Computed values

MnPd2 [Immm] by DFT (r2SCAN) (remark: not the ground state) -> volume per atom 15.1 Å³/atom